Computed values

compound  space group  functional  result
Hf2Ni3CuIn2  P3m1  r2SCAN  DOS at E_F 0.42 per eV per atom
ZrSnSe4  P2/m  HSE06  theoretical bandgap 0.00 eV
MnFeSi  P-62m  r2SCAN  L* 79; CIELAB a* 0.00; CIELAB b* 2; C*_ab 2
Sr2Pt4Sn3As  P-4m2  r2SCAN  bare Drude plasma energy 4.35 eV; lowest principal unscreened plasma frequency 2.14 eV; position of the lowest plasmon resonance 11.95 eV; quasi-static Q_LSPR (−ε_1/ε_2) at 633 nm 0.60; fraction of incident sunlight absorbed by an opaque specimen 36 %; luminous transmittance of a 10 nm thick film 39 %
Na3Cd2FeO6  C2/m  r²SCAN+U  nearest-neighbour Fe–O distance 1.90 angstrom; nearest-neighbour Cd–O distance 2.29 angstrom; nearest-neighbour Na–O distance 2.31 angstrom
MoO(P2O7)  Pnma  HSE06  theoretical bandgap 2.26 eV
RbHoS2  R-3m  r²SCAN+rVV10 shifted to the HSE06 gap  ordinary refractive index at 589 nm 2.27; c-axis refractive index at 589 nm 2.17
Ta2Co2Pd  P4/mbm  r2SCAN  Fermi-level DOS projected onto Ta 5d orbitals (per eV per Ta atom) 0.40; Fermi-level DOS projected onto Co 3d orbitals (per eV per Co atom) 0.40; Fermi-level DOS projected onto Pd 4d orbitals (per eV per Pd atom) 0.13